{"compound": "GB in Ru with boundary plane (11-23)", "method": "LDA (CP2K, unrelaxed, minimal basis)", "specific resistance [fΩ m²]": 0.4832}
{"compound": "O* on Cu(111)", "method": "r2SCAN (VASP, four layers)", "O adsorption energy at 1/4 ML [eV]": -1.71, "O adsorption energy from 1/4 to 1/2 ML [eV]": -0.33, "change in work function at 1/4 ML [eV]": 0.91, "upright O vibration at 1/4 ML [cm⁻¹]": 482}
{"compound": "Si0.5Ge0.5/amorphous Ti0.33(Si,Ge)0.67 interface (sample 3) with Ga in place of Si at site 1 of layer 1 (neighboring atoms: 1 Ge and 3 Si)", "method": "a tunnelling model on r2SCAN (VASP, relaxed)", "log10 of the contact resistivity in Ω cm²": -9.20}
{"compound": "oxygen on Pt_ML/Ir(111) exposed to 3 L O2 at 400 K", "method": "kinetic Monte Carlo on the mean of r2SCAN and BEEF-vdW", "oxygen coverage [ML]": 0.00}